Simulation summary

crystal, system, functional, remark, maximum Si-H bond length within the adsorbate [Å]
SiH4 on iPr-amd-precovered Ni/Si-terminated NiSi(111) (1.3 iPr-amd/nm²), "1.54 nm² cell, iPr-amd: N,N'-diisopropylacetamidinate", rev-vdW-DF2, an adsorbed state may be short-lived, 1.50